First-principles data

Formula  Theory  Remark  Isochoric specific heat capacity from harmonic phonons at 500 K [J g⁻¹ K⁻¹]  Isochoric specific heat capacity from harmonic phonons at 600 K [J g⁻¹ K⁻¹]
melt-quenched amorphous indium-germanium-selenium (5 at.% In, 8 at.% Ge and 87 at.% Se)  r2SCAN+rVV10  a learned potential made the glass  0.305  0.307
melt-quenched amorphous Zn-In-Si-O (cation ratio Zn:In:Si = 56:24:20)  r2SCAN+rVV10  a learned potential made the glass  0.562  0.582